DFT results

compound & symmetry & system & method & distance from the O atom to its nearest neighbour, Ge (charge 0) [Å] & distance from the O atom to its nearest neighbour, Ge (charge -2) [Å] \\
\hline
α-germanium(II) telluride & R3m, No. 160 & O interstitial & r2SCAN+rVV10 & 1.84 & 1.96 \\